Simulation summary

Within DFT (PBEsol), SrSn5Te6 (C2/m) is found to have a computed electronic band gap of 0.3 eV.